Computed values

crystal, space group, case, theory, remark, result
orthorhombic ordered Sn0.5Si0.25Ge0.25O2, Pmmm, "+1% uniaxial strain along [100], other dimensions held", r2SCAN+D3(BJ), -, direction-averaged hole mass mh (harmonic mean) 1.740 m0
monoclinic PbSnGe3SiN8, Pm, -, rSCAN, doubtful, direction-averaged hole mass mh (harmonic mean) 1.503 m0
hexagonal ordered CdCl1.5Br0.5, P-6m2, -, PBEsol+D3(BJ), doubtful, direction-averaged hole mass mh (harmonic mean) 2.753 m0
CsP2BiSe6, P21, -, PBE+D3(BJ), doubtful, direction-averaged hole mass mh (harmonic mean) 2.826 m0
trigonal Al4GaInN6, P3m1, +1.6% biaxial strain in the (11-20) plane, PBEsol, -, direction-averaged hole mass mh (harmonic mean) 0.714 m0; elastic strain energy 6.566 meV atom⁻¹; average in-plane stress (σxx + σyy)/2 (tensile > 0) 5.854 GPa
tetragonal HfAl2SrO6, P4/mmm, -, PBE, -, direction-averaged hole mass mh (harmonic mean) 0.848 m0
rhombohedral LiSbTi2S6, R3, -0.75% uniaxial strain along [0001], PBE, doubtful, direction-averaged hole mass mh (harmonic mean) 1.164 m0
orthorhombic Pb2SbNbO6, Amm2, +2.4% biaxial strain in the (001) plane, PBE, -, direction-averaged hole mass mh (harmonic mean) 0.475 m0
tetragonal ZrSi3O8, P-4m2, "+3% biaxial strain in the (001) plane, other dimensions held", PBEsol, doubtful, direction-averaged hole mass mh (harmonic mean) 1.890 m0
InAlO3, R3c, -, LDA, -, direction-averaged hole mass mh (harmonic mean) 2.587 m0
ZrTi3O8, Pmmm, -, revPBE, -, direction-averaged hole mass mh (harmonic mean) 2.357 m0
rhombohedral ordered Ga0.5Al0.5Sb, R3m, -3% uniaxial strain along [11-20], PBE, doubtful, direction-averaged hole mass mh (harmonic mean) 0.086 m0
CdZnSi2O6, R3, "+4.5% biaxial strain in the (0001) plane, other dimensions held", PBE+D3(BJ), doubtful, direction-averaged hole mass mh (harmonic mean) 2.180 m0
tetragonal zirconium orthogermanate, P-4m2, -, AM05, doubtful, direction-averaged hole mass mh (harmonic mean) 1.604 m0
trigonal ordered GaSe0.25S0.75, P3m1, -1.6% biaxial strain in the (0001) plane, PBE+D3(BJ), -, direction-averaged hole mass mh (harmonic mean) 0.384 m0; elastic strain energy 5.156 meV atom⁻¹; average in-plane stress (σxx + σyy)/2 (tensile > 0) -2.193 GPa
BiSbS3, -, "two-dimensional crystal, +6% biaxial strain in its plane", SCAN, -, direction-averaged hole mass mh (harmonic mean) 1.202 m0; elastic strain energy 55.03 meV atom⁻¹; average in-plane stress (tensile positive) 4.970 N/m
orthorhombic ordered In0.75Al0.25P0.75As0.25, Aem2, -, PBEsol, -, direction-averaged hole mass mh (harmonic mean) 0.162 m0
orthorhombic WHfO5, Pmc2_1, -, PBE+U, doubtful, direction-averaged hole mass mh (harmonic mean) 3.531 m0
KLuS2, R-3m, at 2 GPa, PBEsol, -, direction-averaged hole mass mh (harmonic mean) 0.452 m0
rhombohedral AlLuGa2O6, R3, +2% uniaxial strain along [0001], r²SCAN, -, direction-averaged hole mass mh (harmonic mean) 2.161 m0
moly disulfide, -, "two-dimensional crystal, +1% uniaxial strain along a shortest lattice vector, other dimensions held", PBEsol, doubtful, direction-averaged hole mass mh (harmonic mean) 2.704 m0
tetragonal Li3AgH8N4, I-4, -1.5% biaxial strain in the (001) plane, revPBE, doubtful, direction-averaged hole mass mh (harmonic mean) 2.574 m0
hexagonal AlB5N6, P-62m, -1.5% uniaxial strain along [1-100], GFN1-xTB (tight binding), doubtful, direction-averaged hole mass mh (harmonic mean) 1.274 m0
monoclinic ordered Ge0.75Si0.25O2, C2/m, "+2% uniaxial strain along [001], other dimensions held", PBE, -, direction-averaged hole mass mh (harmonic mean) 1.409 m0; elastic strain energy 2.902 meV atom⁻¹; stress along the uniaxial loading direction (positive for tension) 5.507 GPa